Within PBEsol, CoPtPd2Si4 (Pm) (+1% uniaxial strain along [010]) is found to have a distance from Si to its farthest first-shell neighbor of 2.647 Å and a mean lateral strain ε_lat of -0.407 %.